{"formula": "TaWMo2Se8", "sg": "Pmm2, no. 25", "xc": "GFN1-xTB (tight binding)", "lowest Γ-point phonon frequency excluding acoustic modes (imaginary reported as negative) [cm⁻¹]": 16.77}